First-principles data

WC run on HfRePtSe₆ (P3m1) finished: magnetic moment = 0.10 μB per atom
SCAN+rVV10 run on CaMnS2O8 (C2/m) finished: magnetic moment = 0.42 μB per atom